DFT results

| Compound | Case | Functional | R(W-H) in the transition-state geometry, new bond [Å] | R(Ge-F) in the transition-state geometry, new bond [Å] | Transition-state interatomic distance of the H–Ge bond broken in the reaction [Å] | Transition-state interatomic distance of the W–F bond broken in the reaction [Å] | Lower bound on the imaginary mode frequency at the first-order saddle point [cm⁻¹] |
|---|---|---|---|---|---|---|---|
| low-cristobalite SiO2(101) with 4.9 single silanol groups per square nanometre | reaction O-WF5* + GeH4 → O-WHF4* + GeH3F (ligand swap with a co-reactant; following O-H* + WF6 → O-WF5* + HF; the grafted W is bonded to one O of the surface), 1.63 nm² surface cell | r2SCAN+rVV10 | 1.78 | 2.06 | 1.79 | 2.07 | 233 |